| crystal | case | functional | remark | result |
|---|---|---|---|---|
| TiN(111) covered by 2/3 ML O + 1/3 ML OH, both on the N sites that continue the bulk lattice | C atom (in C12H35HfN4; bonded to 3 H and N; one of 4 alike) of reacted Hf(NEtMe)4 (turned into C12H35HfN4 (with H3 from the slab, on O)), adsorbate coverage of 0.62 per nm² | RPBE ΔSCF on r²SCAN+rVV10 geometries | its lab check passed, but had no case like this; an idealized termination; other products may be lower; the hole is probably overscreened in this small cell | C 1s core-level binding energy relative to EF (calibrated against one experimental peak) 286.94 eV |
| bare Rh(111) surface | C atom (in CO; bonded to O, and to Rh of the surface) of reacted Cr(CO)6 (split into C4CrO4 (on Rh) and 2 × CO (on Rh)), adsorbate coverage of 1.01 per nm² | PBEsol ΔSCF on r²SCAN+rVV10 geometries | its lab check passed, but had no case like this; other products may be lower | C 1s core-level binding energy relative to EF (calibrated against one experimental peak) 286.00 eV |
| bare Cu(111) surface | C atom (in C6H5CoO; bonded to O and Co, and to Cu of the surface) of the adsorbed product of the step CoCp(CO)2 → Co(C5H5)(CO)* + CO*, adsorbate coverage of 1.14 per nm² | RPBE ΔSCF on r²SCAN+rVV10 geometries | its lab check passed, but had no case like this; not fully relaxed in its magnetic state; the product may have lower forms | C 1s core-level binding energy relative to EF (calibrated against one experimental peak) 285.61 eV |
| amorphous SiO2 film on amorphous InGaZnO4 | added C atom (bonded to 2 O at 1.25 to 1.27 Å and 1 In at 2.23 Å; 4.1 Å into the amorphous InGaZnO4 from the interface) at C on O's site with added H (charge +5; 5.2 Å into the amorphous InGaZnO4 from the interface) in a stack | r²SCAN ΔSCF on HSE06 geometries | atoms' shifts narrowly missed their lab check; one small model of the interface; includes a wider rearrangement of the stack; an unsure alignment; atoms move off their sites | C 1s photoelectron binding energy Eb (from the a-InGaZnO4 valence-band top, scale anchored to one experimental line) 286.26 eV |
| low-cristobalite SiO2 (101) facet terminated by single silanols at 4.9/nm² | C atom (in C9H17N2O3Zr; bonded to H, O and 2 C; one of 2 alike) of the adsorbed product of the step O-Zr(C5H5)(NMe2)2* + O3 → O-Zr(NMe2)2(C5H5O3)* (earlier: ZrCp(NMe2)3 binds at O-H and loses NMe2 as HNMe2), adsorbate coverage of 0.61 per nm² | r²SCAN ΔSCF on r²SCAN+rVV10 geometries | its lab check passed, but had no case like this; the product may have lower forms | BE(C 1s) relative to E_vac of the surface prior to adsorption (single-line experimental calibration) 292.40 eV |
| bare cubic TaN(100), distorted | C atom (bonded to H and 2 C, and to Ta of the surface; C-C 1.47 to 1.57 Å, C-surface Ta 2.28 Å) of intact adsorbed MgCp2, coverage 0.65 per nm² | PBEsol ΔSCF on r²SCAN+rVV10 geometries | its lab check passed, but had no case like this; the thin slab distorts; the surface is metastable, as it has a lower form; partly dissociated, with a bond stretched by over 18%; the slab is probably too thin, so it may be 0.4 eV off | C 1s core-level binding energy relative to EF (calibrated against one experimental peak) 284.07 eV |
| Si0.5Ge0.5(100)-(2×1), with one Cl on each dimer atom | C atom (in C2H4; bonded to 2 H and C, and to Si of the surface) of reacted C2H4 (inserted into a surface Ge-Si bond), coverage 0.82 per nm² | PBEsol ΔSCF on r²SCAN+rVV10 geometries | one random arrangement of the alloy; other products may be lower | BE(C 1s) relative to E_vac of the surface prior to adsorption (single-line experimental calibration) 289.66 eV |
| clean m-HfO2(001) | C atom (bonded to O and 2 C, and to O of the surface) of intact adsorbed hexafluoroacetylacetone (enol), adsorbate coverage of 0.95 per nm² | r²SCAN ΔSCF on r²SCAN+rVV10 geometries | its lab check passed, but had no case like this; the surface is metastable, as it has a lower form; at best metastable, as a reacted form is lower; a bond of the surface opens | BE(C 1s) relative to E_vac of the surface prior to adsorption (single-line experimental calibration) 294.44 eV |
| half-monolayer (2×1) phase of O in triply coordinated sites on Mo(110) | C atom (bonded to 2 F, and to 2 Mo of the surface) of intact adsorbed CF2, adsorbate coverage of 0.89 per nm² | r²SCAN ΔSCF on r²SCAN+rVV10 geometries | its lab check passed, but had no case like this | C 1s core-level binding energy relative to EF (calibrated against one experimental peak) 286.01 eV |
| bare W(110) surface | C atom (in C11H10Co2O5; bonded to O and Co, and to 3 W of the surface; one of 3 alike) of the adsorbed product of the step CCTBA → CO* + C11H10Co2O5* (CCTBA dissociates at its Co-C bond), adsorbate coverage of 0.88 per nm² | RPBE ΔSCF on r²SCAN+rVV10 geometries | its lab check passed, but had no case like this; the product may have lower forms | C 1s core-level binding energy relative to EF (calibrated against one experimental peak) 284.81 eV |
| bare Ge(100), with buckled dimers (p(2×2)) | C atom (in C2H6N; bonded to 3 H and N; one of 2 alike) of the adsorbed product of the step Ta(NMe2)5 → Ta(NMe2)4* + NMe2*, coverage 0.78 per nm² | r²SCAN ΔSCF on r²SCAN+rVV10 geometries | its lab check passed, but had no case like this; the product may have lower forms | BE(C 1s) relative to E_vac of the surface prior to adsorption (single-line experimental calibration) 290.38 eV |
| β-Si3N4(10-10) with 4.5 NH2 and 4.5 NH per nm² | C atom (bonded to 3 H and Al; C-Al 1.98 Å) of intact adsorbed AlMe3, coverage 0.76 per nm² | PBEsol ΔSCF on r²SCAN+rVV10 geometries | its lab check passed, but had no case like this | BE(C 1s) relative to E_vac of the surface prior to adsorption (single-line experimental calibration) 287.39 eV |
| amorphous InGaZnO4 with 6.9 OH per nm² | C atom (in C12H33N4Zr; bonded to 3 H and C; one of 4 alike) of reacted Zr(NEtMe)4 (turned into C12H33N4Zr (with H from the slab, on Ga and O)), coverage 0.43 per nm² | HSE06 ΔSCF on r²SCAN+rVV10 geometries | its lab check passed, but had no case like this; one small patch, and a learned potential made the glass; the surface is metastable, as it has a lower form; other products may be lower | BE(C 1s) relative to E_vac of the surface prior to adsorption (single-line experimental calibration) 289.58 eV |
| hydroxylated alpha-phase Al2O3 (0001) with 15.3 × 10¹⁴ bridging OH groups per cm² | C atom (in a molecule with no bond to the surface; bonded to H and 2 C; one of 3 alike) of intact adsorbed Ir(acac)3, adsorbate coverage of 0.73 per nm² | PBEsol ΔSCF on r²SCAN+rVV10 geometries | its lab check passed, but had no case like this | BE(C 1s) relative to E_vac of the surface prior to adsorption (single-line experimental calibration) 288.76 eV |
| β-Ga2O3 (010) surface without adsorbates | C atom (in C6H16NSi; bonded to H, N and 2 C; C-N 1.51 Å, C-C 1.52 to 1.53 Å) of reacted SiH3(NiPr2) (split into C6H16NSi (on Ga and O) and H (on Ga)), adsorbate coverage of 0.73 per nm² | r²SCAN ΔSCF on r²SCAN+rVV10 geometries | its lab check passed, but had no case like this; the surface is metastable, as it has a lower form; other products may be lower | BE(C 1s) relative to E_vac of the surface prior to adsorption (single-line experimental calibration) 291.33 eV |
| bare RuAl(110) | C atom (bonded to H and 2 C, and to Ru of the surface; one of 3 alike) of intact adsorbed CoCp2, coverage 1.00 per nm² | r²SCAN ΔSCF on r²SCAN+rVV10 geometries | its lab check passed, but had no case like this; partly dissociated, with a bond stretched by over 18%; may be in another magnetic state; at best metastable, as a reacted form is lower | C 1s core-level binding energy relative to EF (calibrated against one experimental peak) 283.91 eV |